First-principles data

the reaction SiBr3Cl* → SiBr3* + Cl* on Si-terminated TaSi2(10-12); r2SCAN+rVV10//rev-vdW-DF2 (remark: the same calculation in rev-vdW-DF2 missed its lab check; only an estimate, as no saddle converged); activation barrier relative to the adsorbed reactant: 0.76 eV; apparent activation barrier, referenced to the gas-phase reactant: 0.24 eV
reaction Rh(C2H4)2(Cp)* → Rh(cyclo[CCHCHCHCH])(C2H4)2* + H* on Rh(211); rev-vdW-DF2 (remark: this method missed its lab check; the barrier may be far too high, as the path may not begin at the reactant's lowest pose; only an estimate, as no saddle converged); activation barrier relative to the adsorbed reactant: 0.45 eV; apparent activation barrier, referenced to the gas-phase reactant: -2.53 eV
elementary step HCO* + * → CH* + O* on W(110); rev-vdW-DF2 (remark: this method missed its lab check); activation barrier relative to the adsorbed reactant: 0.18 eV
CHCHC* → CHC* + CH* on Ni-terminated δ-Ni2Si(100) (b < a < c); RPBE//rev-vdW-DF2; activation barrier relative to the adsorbed reactant: 2.00 eV